Simulation summary

Q: What does r2SCAN meta-GGA give for Rh_W in O3W (P21/c)?
A: The Bader charge of the Rh atom (defect charge +1) is 2.06 e, the Bader charge of the Rh atom (defect charge 0) is 2.09 e, the Bader charge of the Rh atom (defect charge -1) is 1.99 e, the Bader charge of the Rh atom (defect charge -2) is 1.86 e and the Bader charge of the Rh atom (defect charge -3) is 1.72 e.

Q: What does r2SCAN+rVV10 give for Rh on Cd's site in Mg3CdTe4 (P-43m) (an ordered alloy)?
A: The Bader charge of the Rh atom (defect charge +2) is 0.01 e, the Bader charge of the Rh atom (defect charge +1) is 0.09 e, the Bader charge of the Rh atom (defect charge 0) is 0.16 e and the Bader charge of the Rh atom (defect charge -1) is 0.01 e.

Task: estimate the r2SCAN meta-GGA result for Rh_Ta in orthorhombic N5Ta3 (site 8f (6 × N, mean bond length 2.09 Å)) (remark: this charge state isn't settled).
Answer: Bader charge of the Rh atom (defect charge +6) 1.27 e, Bader charge of the Rh atom (defect charge +5) 1.22 e, Bader charge of the Rh atom (defect charge +4) 1.15 e, Bader charge of the Rh atom (defect charge +3) 1.03 e, Bader charge of the Rh atom (defect charge +2) 0.90 e and Bader charge of the Rh atom (defect charge -1) 1.27 e